We ran HSE03 on Ba2SrTi3O9 (#8) and found that its calculated smallest direct gap is 3.599 eV.
We ran PBE0@PBE on Cd3S2Se (#156) (biaxially strained by -3% in the (0001) plane) and found that its calculated smallest direct gap is 2.142 eV.
When Ga3AlP4 (#25) (-3% [001] uniaxial strain, lateral dimensions fixed) is calculated with HSE06@PBE, the calculated smallest direct gap is 2.062 eV.
When YGaAlN3 (Cm) (+1.5% uniaxial strain along [100]) is calculated with HSE06@PBE, the calculated smallest direct gap is 3.792 eV.